Calculated properties

crystal, theory, remark, volume per cation [Å³]
bulk hexagonal (P-3m1) La2O3, r2SCAN+rVV10, not checked against measurements, 40.60